First-principles data

compound & symmetry & system & theory & result \\
\hline
AlB3Sb2As2 & Cmm2 & - & PBEsol+D3 & calculated band gap 0.00 eV \\
TaNiB2 & Pnma & (0 0 1) surface plane, 8.1-Å-thick slab & r2SCAN meta-GGA & surface energy 3.13 J/m2 \\